Calculated properties

With HSE06 hybrid DFT, we obtain for rhombohedral In3 Mg2 Mn1 S8 [R-3m] (pressurized to 1 GPa) a largest spin moment on one atom of 4.175 μB. Calculations on 3R-LaCuO2 ((10-10) in-plane biaxial strain of -1.6%) with r2SCAN+D4 (remark: doubtful) yield a hole mass (harmonic mean over directions) of 1.958 m_e. With r2SCAN+rVV10, we obtain for triclinic S4 Se2 Sn2 W1 [P-1] (P-1-type ordering) a volume of 23.2 Å³/atom. With r2SCAN meta-GGA, we obtain for Mg2AgAlTe4 [I-42m] (-1.5% biaxial strain in the (100) plane, other dimensions held) a mean electron effective mass of 0.18 m_e.